Computed values

Crystal  Symmetry  System  Functional  Remark  Result
hexagonal silicon carbide  P6₃mc  Si-site In at the Si-core Frank partial dislocation of vacancy character, polytype 4H, Burgers vector b = 1/4[0001], line sense ⟨11-20⟩, fault lying in (0001), best core structure located, defects 12.3 Å apart along the core  HSE06 on r2SCAN geometries  the same calculation in r2SCAN missed its lab check in Si; the clean core has a lower form, which was corrected for  binding energy to the dislocation (positive if they attract, Fermi level 0.59 eV above the valence band) 3.91 eV; binding energy to the dislocation (positive if they attract, Fermi level 2.27 eV above the valence band) 1.87 eV
cubic gallium arsenide  F-43m  Ga_As antisite at the Ga core of the Lomer edge dislocation, Burgers vector 1/2⟨110⟩, line along ⟨110⟩, glide plane (001), core structure: 5/7 ring, one defect per 16.0 Å of line  HSE06 on r2SCAN geometries  the same calculation in r2SCAN missed its lab check in Si; may be much too strong, as the cell's other dislocations add to the shear; the crystal between the cell's cores is strongly sheared  binding energy to the dislocation (positive if they attract, Fermi level 47% of the way up the gap, charge 0 at the core and -1 in the bulk) 0.86 eV; binding energy to the dislocation (positive if they attract, charge +1) 1.37 eV; binding energy to the dislocation (positive if they attract, charge 0) 1.17 eV; binding energy to the dislocation (positive if they attract, charge -1) 0.86 eV